First-principles data

## homogeneous gas reaction TiBr₄ + SiF₂ → Ti(SiBrF₂)Br₃ (bond insertion)
PBE0-D3(BJ) on a saddle from the learned potential OrbMol-v2 results
remark: not checked against measurements; DFT didn't confirm this saddle
transition-state energy without ZPE or thermal corrections vs. the free reactants (singlet route, step 1 of 2): -17.3 kJ mol⁻¹
transition-state energy without ZPE or thermal corrections vs. the free reactants (singlet route, step 2 of 2): -60.8 kJ mol⁻¹

## gas-phase oxidative addition RhCp + H2 → RhH2Cp
PW6B95-D3(BJ) on a saddle from the learned potential OrbMol-v2 results
remark: not checked against measurements; DFT didn't confirm this saddle
transition-state electronic energy relative to the separated reactants (triplet path, step 1 of 2): -4.6 kJ/mol
transition-state electronic energy relative to the separated reactants (triplet path, step 2 of 2): -41.2 kJ/mol

## vapor-phase exchange reaction of WF₆ with SiH₃N(CH₃)₂ yielding W(N(CH₃)₂)F₅ and SiH₃F
PBE0-D3(BJ) on a saddle from the learned potential OrbMol-v2 results
remark: not checked against measurements; DFT didn't confirm this saddle
electronic energy change from the separated reactants to the transition structure on the singlet potential energy surface: 24.7 kJ mol⁻¹

## gas-phase abstraction pathway from YCl₃ + SiH₃ to YCl₂ + SiH₃Cl
ωB97M-V on a saddle from the learned potential OrbMol-v2 results
remark: not checked against measurements; DFT didn't confirm this saddle
electronic energy of the doublet transition state relative to the separated reactants: 3.7 kJ mol⁻¹